{"compound": "wurtzite GaN", "space_group": "P6_3mc", "system": "defect pair of Ga-site Sn and H in an interstitial position (Sn_Ga–H_i), charge +1, spin 1/2, about Cs symmetry, nucleus: Ga with 4 N at 1.93 to 1.96 Å, 3.23 Å from the atom with the most spin, mean of 2 alike", "method": "PBEsol on HSE06 geometries", "remark": "this charge is never the stable one; the isotropic part lacks core polarization", "isotropic hf interaction constant a of ⁶⁹Ga [MHz]": -11.2, "⁶⁹Ga anisotropic hyperfine parameter b (A∥ = a + 2b) [MHz]": -0.38}